{"compound": "Co₅Si", "space_group": "Pmmn, no. 59", "method": "r²SCAN", "E_f [eV atom⁻¹]": -0.09}
{"compound": "CaZr2WO8", "space_group": "I-42m", "method": "r²SCAN", "E_f [eV atom⁻¹]": -3.22}
{"compound": "CuRa₄AsS₃", "space_group": "P6₃/mmc, no. 194", "method": "r²SCAN", "E_f [eV atom⁻¹]": -1.75}
{"compound": "Ca₄Be₃SeO₄F₁₂", "space_group": "P1, no. 1", "method": "r²SCAN+rVV10", "E_f [eV atom⁻¹]": -3.41}
{"compound": "L21 Co₂MnTi", "method": "r²SCAN", "E_f [eV atom⁻¹]": -0.38}
{"compound": "VZr₂LaO₈", "space_group": "I4̄2m, no. 121", "method": "r²SCAN", "E_f [eV atom⁻¹]": -3.41}
{"compound": "ZnNi₃ZrMgSb₃", "space_group": "Cm, no. 8", "method": "r²SCAN+rVV10", "E_f [eV atom⁻¹]": -0.50}
{"compound": "BiGe7O15F", "space_group": "P1", "method": "HSE06", "E_f [eV atom⁻¹]": -1.64}
{"compound": "Hf3MnCu3Be2", "space_group": "P-62m", "method": "PBEsol", "E_f [eV atom⁻¹]": -0.06}
{"compound": "rhombohedral Sn₂K₂O₃", "space_group": "R3̄m, no. 166", "method": "r²SCAN", "E_f [eV atom⁻¹]": -1.59}
{"compound": "Be₂CdMg₂Te₅", "space_group": "P2₁, no. 4", "method": "r²SCAN+rVV10", "E_f [eV atom⁻¹]": -0.67}
{"compound": "SnInI₃", "space_group": "Pnma, no. 62", "method": "r²SCAN", "E_f [eV atom⁻¹]": -0.53}
{"compound": "LiCd₁₅Ge₁₅BiAs₃₂", "space_group": "P4̄, no. 81", "method": "HSEsol", "E_f [eV atom⁻¹]": -0.13}
{"compound": "MgZrInB3", "space_group": "R-3m", "method": "r²SCAN", "E_f [eV atom⁻¹]": -0.56}
{"compound": "LaP", "space_group": "P63/mmc", "method": "HSE06", "E_f [eV atom⁻¹]": -1.56, "experimental value": "LaP (NaCl type, Fm-3m): formation enthalpy -72.2 kcal/mol"}
{"compound": "Ti₅Au₂N₄", "space_group": "R3̄m, no. 166", "method": "r²SCAN", "E_f [eV atom⁻¹]": -1.51}
{"compound": "Pt₂NiP₆", "space_group": "Pbca, no. 61", "method": "r²SCAN", "E_f [eV atom⁻¹]": -0.65}
{"compound": "TiTcSi", "space_group": "Pnma", "method": "r²SCAN", "E_f [eV atom⁻¹]": -0.74}
{"compound": "CuThGeN", "space_group": "P4/nmm, no. 129", "method": "r²SCAN", "E_f [eV atom⁻¹]": -1.00}
{"compound": "Ni₄W₂Ta₃", "space_group": "I4/mmm, no. 139", "method": "r²SCAN", "E_f [eV atom⁻¹]": -0.23}
{"compound": "Ba4La8Zn3FeO20", "space_group": "P-42m", "method": "r²SCAN+U", "E_f [eV atom⁻¹]": -3.13}
{"compound": "CuAl₂O₄H", "space_group": "P2₁/c, no. 14", "method": "r²SCAN+D4", "E_f [eV atom⁻¹]": -2.41}
{"compound": "Ca₂As₂O₇ (calcium pyroarsenate)", "space_group": "C2/c, no. 15", "method": "r²SCAN", "E_f [eV atom⁻¹]": -2.27}
{"compound": "In17Mo2TcSbO36", "space_group": "P1", "method": "r²SCAN", "E_f [eV atom⁻¹]": -1.83}